First-principles data

r2SCAN-D4//ωB97X-D3(BJ) predicts that the metathesis reaction MoO2Cl2 + SiH(CH3)3 → MoH(O)2Cl + SiCl(CH3)3 in the gas phase (remark: not checked against measurements) has a ΔH of reaction at 298 K of 23.8 kJ/mol.
ωB97M-V//ωB97X-D3(BJ) gives gaseous Rh(O)H⁻ (doublet, anion of: hydridooxorhodium) (remark: a ground state's spin is unsure) a ΔE_elec (quartet − doublet) of 0.05 eV.